Within r²SCAN, MgScGaO$_4$ [#10] is found to have a density of 4.29 g/cm³, an energy above competing phases of 27 meV/atom and a cohesive energy of 5.82 eV/atom. Within r²SCAN, NH$_4$Cd$_2$F$_5$ [#62] is found to have a bulk modulus of 62 GPa. Cs2Ba2SrO4 [R3m] was studied in r²SCAN+rVV10, where its density equals 5.51 g/cm³, its energy above competing phases equals 26 meV/atom and its cohesive energy equals 4.46 eV/atom. Within r²SCAN+rVV10, Na$_2$Li$_4$Au$_3$Sn$_3$ [#156] is found to have a magnetic moment of 0.0 μB/atom.